DFT results

| crystal | symmetry | system | theory | remark | result |
|---|---|---|---|---|---|
| TaV$_2$C$_2$ | R$\bar{3}$m | - | optB88-vdW | - | density of states within about 0.2 eV of the Fermi energy 0.534 states/eV per atom |
| InGaBAs$_3$ | Cm | - | DFT (r2SCAN) | - | calculated smallest direct gap 0.575 eV |
| Mg$_2$SbAsO$_6$ | Cmcm | - | DFT (r2SCAN) | - | electron band mass 0.85 m_0 |
| Rb$_3$I$_2$ClF$_6$ | C2/m | - | DFT (PBEsol) | - | mean atomic volume 27.7 A^3/atom |
| Mg2CdZnSe4 | P-4m2 | +2% biaxial strain in the (110) plane | DFT (PBEsol) | without LO-TO splitting | maximum zone-center phonon frequency (no LO-TO splitting) 326 cm-1 |
| V$_4$CN | C2/m | - | PET-OMat-S (machine-learned potential) | - | softest optical mode frequency at q = 0 (negative if unstable) 204.2 cm-1 |
| HgGaF4 | P-1 | - | r2SCAN+D3(BJ) | doubtful | harmonic mean of the directional hole effective masses 1.334 m_0 |
| Al$_5$N$_2$As$_3$ | Imm2 | - | DFT (LDA) | - | mean atomic volume 16.4 A^3/atom |
| Mg$_5$PdSn | P4/mmm | - | BLYP | - | density of states within about 0.2 eV of the Fermi energy 0.284 states/eV per atom |
| La$_2$GaSe | R$\bar{3}$m | - | DFT (LDA) | - | density of states within about 0.2 eV of the Fermi energy 0.611 states/eV per atom |
| HfAuZn2 | F-43m | on the lattice of HfPdZn2 | DFT (PBEsol) | - | density of states within about 0.2 eV of the Fermi energy 0.316 states/eV per atom; Fermi velocity averaged over the Fermi surface 7.192 10⁵ m/s; polarization-averaged intraband plasma energy 5.574 eV; direction-averaged ρλ 12.58 10⁻¹⁶ Ω m² |
| MoAu5 | C2/m | - | DFT (r2SCAN) | - | a-axis lattice constant 4.943 Å; cell length b 8.574 Å; cell length c 4.983 Å; D$_{calc}$ 17.29 g/cm3; average nearest-neighbor distance 2.823 Å; Mo–neighbour distance averaged over the 12 closest atoms 2.908 Å |
| Ga$_2$AlP$_2$As | I$\bar{4}$m2 | -0.75% (001) biaxial strain | DFT (r2SCAN) | - | calculated bandgap 1.68 eV |
| Sr$_2$AuCu | Fm$\bar{3}$m | - | DFT (r2SCAN) | - | density of states within about 0.2 eV of the Fermi energy 0.728 states/eV per atom; Fermi velocity averaged over the Fermi surface 5.991 10⁵ m/s; polarization-averaged intraband plasma energy 5.675 eV; direction-averaged ρλ 10.91 10⁻¹⁶ Ω m² |
| Y$_2$SiMoO$_8$ | I$\bar{4}$ | at the lattice parameters of Y$_2$GeMoO$_8$ | DD-RSH-CAM | - | calculated bandgap 5.08 eV |
| Mg$_2$SCl$_2$ | R$\bar{3}$m | - | LMBJ | - | electron band mass 0.60 m_0 |